Computed values

With r²SCAN+D3(BJ), we obtain for AsP (space group P3m1) a volume of 22.7 Å³/atom. Calculations on a 2D sheet of GaSe2 (space group P-1) (4-layer-thick film) with HISS yield a calculated band gap of 1.74 eV.